crystal	case	theory	remark	result
Ti(CH3)Cl3* + SiCl3* → Ti(CH3)Cl2* + SiCl4* on the Si-terminated C49-TiSi2(021) surface, Miller indices referred to axes a < c < b	-	harmonic transition-state theory on rev-vdW-DF2	this method missed its lab check on barriers; the surface itself rearranges; the path may rise further; only an estimate, as no saddle converged; further bonds break past the saddle	log10 of the site-normalized backward rate constant in s⁻¹ at unit coverages, 300 °C 10.4
H_O in low-density a-InGaZnO4 (5.24 g/cm³)	-	HISS	a learned potential made the glass; not checked against measurements	site-to-site spread (SD) of the lowest single-jump barrier, metal-site H to OH, q = +1 0.36 eV
interstitially incorporated W in amorphous Al3O3N	charge state q = 0, arithmetic mean over cells	r2SCAN	not checked against measurements; a learned potential made the glass; charge or spin leaves the guest in some cells; an electronic state is unsure; a lower path may be missing	Em for migration 10 Å away from the lowest-energy site 4.43 eV
bare W(110)	band of the antisymmetric Mo-F stretch of F bonded to Mo and W (mixed with the W-F stretch of F bonded to Mo and W; 2 modes per cell) at the reacting site after the step MoF6 → MoF5* + F*, 1.1 nm² cell	PBEsol	not checked against measurements; the product may have lower forms	IR intensity per cell from the dynamic dipole normal to the surface 0.2 km/mol
the gas-phase dissociative ionization e⁻ + Sb(tBu)Cl2 → Sb(tBu)Cl⁺ + Cl + 2 e⁻	-	r²SCAN-D4//ωB97X-D3(BJ)	not checked against measurements	0 K thermochemical threshold energy 11.11 eV
amorphous Y2O3	one H2 molecule, at one cell's lowest site, centred 1.55 Å from the nearest atom of the undisturbed glass, closest contact H to O 2.40 Å	PBE0-D3(BJ) on r²SCAN+rVV10 geometries	not checked against measurements; a learned potential made the glass; bonds of the glass change; for the intact gas, which may also react with the glass	solution energy (relative to the free gas, negative if bound) 0.30 eV
amorphous In-Zn oxide (In:Zn = 1:2)	O atom (bonded to 4 Zn; 2.92 Å from the defect) at an O vacancy holding one H (charge -1; as H on metal; the missing O was bonded to 3 In and 2 Zn; nearest metals In at 1.8 Å, Zn at 2.1 Å, In at 2.3 Å, In at 2.8 Å and Zn at 2.9 Å)	LAK on r²SCAN geometries	such values missed their lab check; a learned potential made the glass; it may ionize in a larger cell; metals trap two of the electrons, and in HSE06 such forms are almost never as stable as charge +1	oxygen-17 quadrupolar coupling C_Q 2.81 MHz
loss of one H atom from adsorbed NH3 to the Rh(211) surface, leaving NH2* and H*, at a chlorine precoverage of 5.6 atoms per nm²	simulation cell of 1.07 nm² in the surface plane	harmonic transition-state theory on rev-vdW-DF2	this method missed its lab check on clean surfaces' barriers; the barrier may be too high, as the path starts above the reactants' lowest state; the layer rearranges into a higher form than its reference, and a lower one may exist; any barrier to entering the layer is left out	base-10 logarithm of the reaction probability per incident gas molecule at 300 °C, if not blocked by the layer -4.4